Task: estimate the rev-vdW-DF2 result for substitutional CO on the S site in freestanding single-layer 1T-HfS2 (remark: the same atoms are lower as another defect; a lower bound, as the guest's own compounds aren't counted; not checked against measurements).
Answer: neutral formation energy, Hf-rich, with C from graphite and O from O2 gas -1.10 eV and neutral formation energy, S-rich, with C from graphite and O from O2 gas 1.25 eV

Q: What does r2SCAN+rVV10 give for Cl on S's site beside Cl on S's site in the same plane in free-standing monolayer 2H-MoS2 (remark: a lower bound, as the guest's own compounds aren't counted; not checked against measurements)?
A: The formation energy of the neutral defect under Mo-rich conditions, with μ_Cl referenced to Cl2 gas is -1.11 eV and the formation energy of the neutral defect under S-rich conditions, with μ_Cl referenced to Cl2 gas is 1.66 eV.

Q: What does rev-vdW-DF2 give for adjacent carbon substituents on two sulfur sites of the same plane in free-standing monolayer 2H-WS2 (remark: a lower bound, as the guest's own compounds aren't counted; not checked against measurements)?
A: The zero-charge formation energy under tungsten-rich conditions, with carbon from graphite is 4.77 eV and the zero-charge formation energy under sulfur-rich conditions, with carbon from graphite is 7.26 eV.

Q: What does r2SCAN+rVV10 give for Ru on Se's site in free-standing monolayer 2H-MoSe2 (remark: not checked against measurements)?
A: The formation energy, neutral charge state, elemental references hcp Ru and solid Se is 4.61 eV.

Q: What does HSE give for Fe on N's site in free-standing monolayer h-BN (remark: depends on the cell's size; a hybrid suits the metal reservoir poorly; not checked against measurements)?
A: The formation energy when neutral (from bcc Fe and N2 gas) is 8.81 eV.